crystal & space group & case & theory & result & lab value \\
\hline
NbVBr6 & C2, no. 5 & - & r2SCAN+U+rVV10 & ρ 4.60 g/cm³; ΔE vs. competing phases 31 meV/atom & - \\
ZnMnO3 & R-3, no. 148 & - & r2SCAN & ρ 5.75 g/cm³; energy of cohesion 4.53 eV/atom & - \\
ScAl3C2O2 & P3m1 & - & r2SCAN & ρ 3.27 g/cm³; ΔE vs. competing phases 110 meV/atom; energy of cohesion 6.09 eV/atom & - \\
FeSnF6 & P-1, no. 2 & - & r2SCAN+U & ρ 4.36 g/cm³; ΔE vs. competing phases -47 meV/atom & - \\
Mn3Ni2PdAs3 & Amm2 & - & r2SCAN & computed energy band gap 0.00 eV & - \\
NiCO3 & R-3c & - & r2SCAN+rVV10 & ρ 4.48 g/cm³; ΔE vs. competing phases -140 meV/atom; energy of cohesion 5.69 eV/atom & density 4.39 g/cm³ (anhydrous) \\
Ta2Os5IrB & P4/nmm, no. 129 & - & PBE & ρ 19.60 g/cm³; ΔE vs. competing phases 18 meV/atom; energy of cohesion 8.31 eV/atom; density of states at the Fermi level 0.59 per eV per atom & - \\
Hg3Au2S4 & I222, no. 23 & no spin & r2SCAN+rVV10 & modulus of elasticity in shear 8 GPa; Young's modulus E 24 GPa & - \\
CsFe(OH)F3 & Pnma, no. 62 & - & r2SCAN & magnetic moment 0.00 Bohr magnetons per atom & - \\
SrAg2SiSe4 & I-42m, no. 121 & - & HSE06 & formation energy from the elements -0.87 eV/atom & - \\
Pd3HgSn8 & Pm-3m, no. 221 & - & r2SCAN & magnetic moment 0.00 Bohr magnetons per atom & - \\
RbNi3O6 & C2/m, no. 12 & - & r2SCAN & average volume per atom 13.8 Å³ per atom & - \\